Simulation summary

| crystal | space group | measured | method | remark | energy of formation [eV per atom] |
|---|---|---|---|---|---|
| Sr4AuGa | P4/mmm | - | r²SCAN+SOC | - | -0.43 |
| LiSc2TaO6 | P2_1/c | - | DFT-LDA | doubtful: it includes the strain energy of another functional's geometry | -3.45 |
| Ti2TaVC4 | R-3m | - | r²SCAN+SOC | - | -0.88 |
| HfZrPtSe6 | P3m1 | - | DFT-LDA | doubtful: it includes the strain energy of another functional's geometry | -1.01 |
| TaVC2 | Pmmn | - | rSCAN | doubtful: it includes the strain energy of another functional's geometry | -0.64 |
| ScYAl2N4 | P2/m | - | r2SCAN meta-GGA | - | -1.60 |
| BaAu4ZnIn | I-4m2 | - | SevenNet-l3i5 (machine-learned potential) | - | -0.43 |
| Ge2SSeTe2 | P3m1 | - | BEEF-vdW | - | 0.01 |
| HfTiW | Imma | - | r2SCAN meta-GGA | - | 0.02 |
| LuScV2O8 | I-4m2 | - | r2SCAN meta-GGA | - | -3.19 |
| SnSiO4 | C2221 | - | LAK | - | -2.29 |
| lithium niobate-type ZnGeO3 | - | - | GGA-PBEsol | - | -1.59 |
| NaSrBi | F-43m | - | PET-MAD-S 1.6 (machine-learned potential) | - | -0.88 |
| BaMgIn3 | I-4m2 | - | MACE-MPA-0 (machine-learned potential) | - | -0.36 |
| MgZnGeSe2S2 | C2 | - | SevenNet-l3i5 (machine-learned potential) | - | -0.70 |
| ZnCd3S2Te2 | Cm | - | r2SCAN meta-GGA | - | -0.67 |
| PtPd3 | Cmmm | - | MS0 | - | -0.03 |
| InAl3SbAs3 | Pm | - | GGA-PBEsol | - | -0.28 |
| ordered Rb0.2K0.8F | C2/m | - | r²SCAN+rVV10 | - | -2.95 |
| Si2GeC | Cm | - | DFT-LDA | - | 0.32 |
| CsIrS2 | R-3m | - | r2SCAN meta-GGA | - | -0.48 |
| La2Ni2Al | Immm | - | GGA-PBEsol | - | -0.41 |
| Ba3As2P4N8O6 | P-1 | - | SevenNet-0 (machine-learned potential) | - | -1.38 |
| Ca4GeTe5 | I4 | - | PET-OMAD-S (machine-learned potential) | - | -1.32 |
| CaHgC4N4S4 | I-4 | - | GGA-PBEsol | - | -0.07 |
| Mg3Y3AuSi2 | P-62m | - | OFR2 | doubtful: it includes the strain energy of another functional's geometry | -0.72 |
| ordered TaGe0.25Sn0.75 | Cmmm | - | rev-vdW-DF2 | doubtful: it includes the strain energy of another functional's geometry | 0.22 |
| chalcopyrite CdSiAs2 | I-42d | formation enthalpy -74.5 kJ/mol | r2SCAN meta-GGA | - | -0.21 |
| AlAsTe2 | R3m | - | GGA-PBEsol | - | 0.04 |
| AlBP2 | Pmc2_1 | - | GGA-PBEsol | - | -0.30 |
| MgMnO3 ilmenite | - | - | DFT-LDA | not the ground state; doubtful: it includes the strain energy of another functional's geometry | -2.41 |
| YNiZn4 | R3m | - | r2SCAN meta-GGA | - | -0.26 |